r2SCAN meta-GGA run on rubidium sodium scandium chloride Rb2NaScCl6 in Fm-3m finished: onset of the high-absorption region (α ≥ 10/μm) = 4.737 eV, reflectivity at 589 nm = 7.640 %, real refractive index (589 nm) = 1.764, extinction coefficient κ (λ = 589 nm) = 0.000, real refractive index (193 nm) = 2.003, extinction coefficient κ (λ = 193 nm) = 0.584
r2SCAN meta-GGA run on NaYSeTe in I212121, +1.6% biaxial strain in the (001) plane finished: distance from tellurium to the furthest atom in its first coordination sphere = 3.183 Å, strain along the (001) plane normal = -3.089 %
SevenNet-0 (machine-learned potential) run on Ti-Pt-Al compound Ti2PtAl3 in R-3m finished: ΔH_f = -0.74 eV per atom
DFT (PBEsol) run on lithium aluminum silicide LiAlSi in F-43m finished: Poisson's ratio (Hill) = 0.180, isotropic aggregate V_P = 8.264 km s⁻¹, v_t (polycrystal) = 5.163 km s⁻¹, Θ_D (elastic) = 657.3 K
r2SCAN meta-GGA run on indium gallium aluminum antimonide InGaAlSb3 in P3m1 finished: ΔH_f = -0.23 eV per atom
MN12-SX run on Cs2NaTaTe3Se in Cm finished: calculated E_gap = 2.05 eV
r²SCAN+D3(BJ)-ATM run on K2RbBiF6 in R3, +2% biaxial strain in the (11-20) plane finished: ⟨ε_∞⟩ = 2.092, long-wavelength index of refraction (isotropic average) = 1.446
DFT (PBEsol) run on sodium gallium tin sulfide NaGaSnS4 in I-4 finished: mean atomic volume = 25.5 Å3/atom